r²SCAN+rVV10 predicts that Rh3TiZr2 (No. 71) has a density of states within about 0.4 eV of the Fermi level of 0.512 states/eV per atom.
PBEsol predicts that a Ge dopant on a Bi site in BiGaSr4 (No. 15) (1 in 4) has a density of states within about 0.4 eV of the Fermi level of 0.771 states/eV per atom.
rMGGAC gives beta-PbLi a density of states within about 0.4 eV of the Fermi level of 0.325 states/eV per atom.
r2SCAN predicts that AlMg5Ca6 (No. 12) has a density of states within about 0.4 eV of the Fermi level of 0.674 states/eV per atom.
r²SCAN+SOC predicts that a neutral H interstitial defect in BiPdSe (No. 198) (24-atom cell) has a density of states within about 0.4 eV of the Fermi level of 0.406 states/eV per atom.
rVV10 predicts that a Mg dopant on a Pt site in sudovikovite (PtSe2) (5.56% Mg) (remark: doubtful: the average over energy may be far from the value at the Fermi level itself, and can even change the other way) has a density of states within about 0.4 eV of the Fermi level of 0.253 states/eV per atom.
PBEsol predicts that Si substituting for Ge in CaRh6Ge3Sb (P-6m2) (1 in 9) has a density of states within about 0.4 eV of the Fermi level of 0.396 states/eV per atom.
PBEsol predicts that a neutral Mg-on-Al antisite defect (12-fold site) in Al5Mg7Sr (No. 8) (26-atom cell) has a density of states within about 0.4 eV of the Fermi level of 0.393 states/eV per atom.
LDA gives Pd25Ta9Si2 (No. 5) (far pair) a density of states within about 0.4 eV of the Fermi level of 0.521 states/eV per atom.
rVV10 gives a C dopant on a Se site (site 1 of 3) in HfSe3 (No. 11) (1 in 24) (remark: doubtful: the average over energy may be far from the value at the Fermi level itself, and can even change the other way) a density of states within about 0.4 eV of the Fermi level of 0.149 states/eV per atom.
PBEsol predicts that Br substituting for Te (next to 3 Ag and 3 Sb) in Ag4GeSb3Te8 (R-3m) (1 in 16) has a density of states within about 0.4 eV of the Fermi level of 0.299 states/eV per atom.
optB88-vdW predicts that YZn2Ga2 (I4/mmm) (remark: doubtful: differences from other cells or methods may come from unequal k-meshes, smearings or other settings) has a density of states within about 0.4 eV of the Fermi level of 0.263 states/eV per atom.
HSE03 gives a neutral Ni vacancy (6-fold site) in Ni5GaSe8 (I-4m2) (28-atom cell) a density of states within about 0.4 eV of the Fermi level of 0.502 states/eV per atom.
LDA gives N substituting for S in Cu3AsS4 (P-43m) (1 in 16) a density of states within about 0.4 eV of the Fermi level of 0.428 states/eV per atom.
PBEsol gives a Sc dopant on a Zr site in CuZrHf4 (No. 123) (1 in 4) a density of states within about 0.4 eV of the Fermi level of 1.037 states/eV per atom.
r²SCAN+D3(BJ)-ATM gives Sc substituting for Ta (6-fold site) in Ta3C2 (R-3m) (1 in 21) a density of states within about 0.4 eV of the Fermi level of 0.284 states/eV per atom.
HSE06 predicts that Cu substituting for Mn in MnAl (Pm-3m) (1 in 16) has a density of states within about 0.4 eV of the Fermi level of 0.288 states/eV per atom, a spin polarisation near the Fermi level of -47.90 %, a net spin moment of the cell of 54.96 μB and a largest spin moment on one atom of 4.012 μB.
r2SCAN gives an Au dopant on a Fe site (next to 4 Co and 4 Fe) in Co2Fe7 (No. 164) (1 in 28) a density of states within about 0.4 eV of the Fermi level of 0.504 states/eV per atom, a spin polarisation near the Fermi level of -48.31 %, a net spin moment of the cell of 87.66 μB and a largest spin moment on one atom of 2.922 μB.
HSE06 gives a two-dimensional structure of Ge9S9AsSe8 (middle pair) a density of states within about 0.4 eV of the Fermi level of 0.086 states/eV per atom.
HISS predicts that a neutral Sr vacancy in SnZn4Ag3Sr2 (No. 115) (30-atom cell) has a density of states within about 0.4 eV of the Fermi level of 0.332 states/eV per atom.
BEEF-vdW gives a neutral Ti-on-Pt antisite defect (site 3 of 3) in Pt5RuTi2 (No. 55) (32-atom cell) a density of states within about 0.4 eV of the Fermi level of 0.564 states/eV per atom.
r2SCAN predicts that a vanadium dopant on a Co site in Co2B (No. 140) (6.25% V) has a density of states within about 0.4 eV of the Fermi level of 0.702 states/eV per atom, a spin polarisation near the Fermi level of -45.51 %, a net spin moment of the cell of 19.41 μB and a largest spin moment on one atom of 1.564 μB.
HSE06 gives MnGa (R-3m) a density of states within about 0.4 eV of the Fermi level of 0.402 states/eV per atom, a spin polarisation near the Fermi level of -54.64 % and a largest spin moment on one atom of 3.765 μB.
LDA predicts that MoTaS4 (No. 38) has a density of states within about 0.4 eV of the Fermi level of 0.351 states/eV per atom.
r²SCAN+D3(BJ)-ATM gives Zn4Mg6Sr (No. 187) a density of states within about 0.4 eV of the Fermi level of 0.348 states/eV per atom.
rVV10 gives a neutral vanadium vacancy (site 2 of 2) in MoNbV2Te8 (No. 25) (24-atom cell) a density of states within about 0.4 eV of the Fermi level of 0.680 states/eV per atom and a largest spin moment on one atom of 0.000 μB.
PBEsol gives a Mn dopant on a Co site in CoRuSc2 (No. 225) (1 in 8) a density of states within about 0.4 eV of the Fermi level of 0.651 states/eV per atom, a spin polarisation near the Fermi level of -7.90 %, a net spin moment of the cell of 3.453 μB and a largest spin moment on one atom of 3.265 μB.
PBEsol gives HfAu5Ag2 (Fmmm) a density of states within about 0.4 eV of the Fermi level of 0.339 states/eV per atom.
r2SCAN gives Pt2ZnSi (P21/m) a density of states within about 0.4 eV of the Fermi level of 0.298 states/eV per atom.
LDA gives a neutral Zn vacancy (14-fold site) in Zn3AgRh2 (No. 65) (24-atom cell) a density of states within about 0.4 eV of the Fermi level of 0.372 states/eV per atom.
optB86b-vdW predicts that LaW17C18 (R3m) has a density of states within about 0.4 eV of the Fermi level of 0.293 states/eV per atom.
PBEsol predicts that a neutral Si vacancy (site 2 of 7) in ordered Sn0.5Si3.5C (No. 8) (30-atom cell) has a density of states within about 0.4 eV of the Fermi level of 0.157 states/eV per atom.